When a C dangling bond (backed by three C, a C on a Si site of the top layer) near the interface of SiO2 on the polar faces of 4H-SiC (model 4) (0.9 Å into the 4H-SiC from interface 1, the Si face, (0001), of 4H-SiC against SiO2, total charge 0, reaction: C-Cl + H2O → C-OH + HCl) is calculated with r²SCAN+rVV10 (remark: one path at one site in one model; an end point may not be fully relaxed; the path dips below its start; not checked against measurements), the energy of the initial state with respect to a lone neutral passivated site and a free H2O molecule is 0.14 eV.
When a Si dangling bond (backed by three Si, a centre of the Pb family) near the interface of SiO2 on Si0.75Ge0.25(110) strained to Si (0.7 Å into the Si0.75Ge0.25 from interface 2, total charge 0, reaction: Si-H + H2O → Si-OH + H2) is calculated with r²SCAN+rVV10 (remark: one path at one site in one model; the bonds that change differ from those named; the reactants have a lower arrangement; not checked against measurements), the energy of the initial state with respect to a lone neutral passivated site and a free H2O molecule is 0.27 eV.
When a Ga DB (As_2O back-bonded) near Al2O3/In0.5Ga0.5As(001) with cation termination (0.5 Å into the In0.5Ga0.5As from interface 2, the lower cation-terminated (001) face of In0.5Ga0.5As against Al2O3, total charge 0, reaction: Ga-Cl + H2O → Ga-OH + HCl) is calculated with HISS (remark: one path at one site in one model; not checked against measurements), the energy of the initial state with respect to a lone neutral passivated site and a free H2O molecule is 0.53 eV, the energy of the activated complex (ref. charge-neutral passivated site alone and free H2O) is 2.20 eV and the product-state energy referenced to the isolated neutral passivated defect and gaseous H2O is 2.10 eV.
We ran HSE on a Si dangling bond (backed by two Si and one O) near the interface of HfO2 on Si(001) (0.4 Å into the Si from interface 1, the upper (001) face of Si against HfO2, total charge 0, reaction: Si-F + H2O → Si-OH + HF) (remark: one path at one site in one model; an end point may not be fully relaxed; not checked against measurements) and found that its energy of the initial state with respect to a lone neutral passivated site and a free H2O molecule is 0.13 eV and its product-state energy referenced to the isolated neutral passivated defect and gaseous H2O is 0.82 eV.